Simulation summary

crystal	space group	case	functional	remark	result
4H-SiC	P63mc	F on C's site next to Mg on Si's site, 4H polytype, charge 0, spin 1/2, on the hexagonal site of C and the quasi-cubic site of Si, about C1 symmetry, nucleus: Si with 3 C at 1.85 to 1.86 Å, with the most spin	DD-PBE0 on HSE06 geometries	this charge is never the stable one	Voronoi spin population of the atom 0.427 electrons
ordered Hf0.5Zr0.5O2	Pc, no. 7	tungsten dopant on a hafnium site next to an aluminum dopant on a hafnium site, polar orthorhombic phase, Hf and Zr in alternate (001) planes, charge -2, spin 3/2, about C1 symmetry, nucleus: Zr with 7 O at 2.04 to 2.24 Å, 3.39 Å from the atom with the most spin	DD-PBE0 on HSE06 geometries	-	Voronoi spin population of the atom 0.009 electrons
monoclinic HfO2	-	barium dopant on a hafnium site next to a barium dopant on a hafnium site, charge -1, spin 1/2, about C1 symmetry, nucleus: Hf with 7 O at 2.03 to 2.23 Å, 6.57 Å from the atom with the most spin	DD-PBE0 on HSE06 geometries	this charge is never the stable one	Voronoi spin population of the atom 0.000 electrons
zircon-type HfSiO4	-	fluorine dopant on an oxygen site next to a fluorine dopant on an oxygen site, charge +1, spin 1/2, about C2 symmetry, nucleus: Si with 2 O at 1.63 Å and 2 F at 1.79 Å, with the most spin	DD-PBE0 on HSE06 geometries	this charge is never the stable one	Voronoi spin population of the atom 0.564 electrons
Si	-	interstitial nickel atom next to a substitutional zinc dopant, charge 0, spin 1, about C3v symmetry, nucleus: Si with 3 Si at 2.34 to 2.36 Å, 1 Ni at 2.49 Å and 1 Zn at 2.51 Å, 2.49 Å from the atom with the most spin, mean of 3 alike	HSE	the ground state is unsure	Voronoi spin population of the atom 0.139 electrons; local s-channel spin population (PAW-sphere projection) 0.010 electrons; net p-electron spin within the atom's projector augmented-wave sphere 0.054 electrons
beta-Ga2O3	C2/m	Sr on Ga's site, charge +2, spin 3/2, on the Ga site with 6 O at a mean 2.00 Å, about Cs symmetry, nucleus: Ga with 4 O at 1.83 to 1.92 Å, 4.67 Å from the atom with the most spin, mean of 2 alike	PBEsol on HSE06 geometries	a lower, rearranged state exists; a state with opposed spins is lower; the ground state is unsure	Voronoi spin population of the atom -0.002 electrons
hexagonal La2O3	P-3m1, no. 164	germanium dopant on a lanthanum site next to a fluorine dopant on an oxygen site, charge +1, spin 1/2, on the O site with 6 La at a mean 2.73 Å, about Cs symmetry, nucleus: La with 6 O at 2.33 to 2.69 Å and 1 F at 2.69 Å, 3.97 Å from the atom with the most spin, mean of 2 alike	PBEsol on HSE06 geometries	this charge is never the stable one	Voronoi spin population of the atom 0.008 electrons
cubic Y2O3	Ia-3	F on O's site next to a vacancy of O, charge 0, spin 1/2, about C1 symmetry, nucleus: Y with 5 O at 2.27 to 2.32 Å, 4.05 Å from the atom with the most spin	HSE	-	Voronoi spin population of the atom 0.099 electrons; local s-channel spin population (PAW-sphere projection) 0.009 electrons; net p-electron spin within the atom's projector augmented-wave sphere 0.016 electrons; integrated d spin density inside the atomic PAW sphere 0.034 electrons